Crystal  Symmetry  Case  Functional  Remark  Result
cubic CdS  F4̄3m  La-on-Cd substitution (La_Cd)  DD-RSH-CAM  a further charge may be stable; this method missed its lab check  most positive stable charge state 1 e; lowest thermodynamically stable charge state 0.00 e
gas-phase dissociative ionization e⁻ + Ta(NMe2)2 → Ta(NMe2) + NMe2⁺ + 2 e⁻  -  -  ωB97M-V//ωB97X-D3(BJ)  not checked against measurements; a ground state's spin is unsure; the ion is taken intact, though it has a lower isomer  Eth (thermochemical, 0 K) 12.70 eV
the gas-phase ion-pair formation e⁻ + Nb(NMe2)4 → Nb(NMe2)3⁺ + NMe2⁻ + e⁻  -  -  PBE0-D3(BJ)//ωB97X-D3(BJ)  not checked against measurements  Eth (thermochemical, 0 K) 8.12 eV
face-centered cubic Ir(100) with a 0.5 ML homoepitaxial adlayer of randomly occupied lattice sites  -  mean of 2 samples, 118 Å² surface cell  LAK + Boltzmann transport  the same calculation in r2SCAN missed its lab check  diffusivity of surface scattering, 1 - p (0 if perfectly specular) 0.856; resistivity increase due to surface scattering times film thickness, per surface, for thick films 6.42 μΩ cm nm